Within PBEsol, TlCdSbBr<sub>6</sub> (space group P312) is found to have a m<sub>h</sub>* (harmonic average over directions) of 1.872 m0, a Hill shear modulus of 5.34 GPa, an isotropic Young's modulus in the Voigt–Reuss–Hill (VRH) scheme of 14.41 GPa, an elastic tensor component C<sub>11</sub> of 29.83 GPa and an elastic tensor component C<sub>12</sub> of 17.71 GPa.

CuAlSTe (space group Cc) was studied in PBEsol, where its m<sub>h</sub>* (harmonic average over directions) equals 0.351 m0, its Hill shear modulus equals 29.74 GPa, its isotropic Young's modulus in the Voigt–Reuss–Hill (VRH) scheme equals 78.38 GPa, its isotropic Poisson ratio (VRH) equals 0.318, its longitudinal sound velocity v<sub>l</sub> (polycrystalline) equals 4.866 km/s and its isotropic aggregate V<sub>S</sub> equals 2.516 km/s.